crystal, space group, case, functional, remark, result
rutile TiO2, #136, "O vacancy, net magnetization 1 μB (q = +1), 2 μB (q = 0)", HSE, depends on the cell's size; the host also self-traps holes; such values missed their lab check, emission linewidth at 0 K for hole capture by the 0 charge state 0.51 eV
cubic Y2O3, Ia-3, "Hf on Y's site, on the Y site with 6 O neighbours at a mean 2.28 Å, net spin 0 μB at charge +1 and 1 μB at charge 0, in a metastable form at charge +1", DD-r²SCAN, the host also self-traps holes; such values missed their lab check, emission linewidth at 0 K for hole capture by the 0 charge state 0.57 eV
monoclinic ZrO2, P21/c, "Pt on Zr's site, net spin 1 μB at charge -3 and 0 μB at charge -4, in a metastable form at charge -3", DD-r²SCAN, it has rearranged away from the named sites; one charge is never the lowest (negative U); the host also self-traps holes; such values missed their lab check, emission linewidth at 0 K for hole capture by the -4 charge state 0.43 eV